DFT results

Within a simulation of the tandem cell, zinc blende gallium monophosphide (thickness: 1500, lifetime: 10) is found to have a fill factor (FF) of the top subcell of 88 %.